DFT results

Formula & Space group & Method & Electronic DOS in a window of about ±0.4 eV centered on the Fermi energy [states/eV per atom] \\
\hline
monoclinic Y2Ni6AlTl3 & C2/m & MS0 & 0.820 \\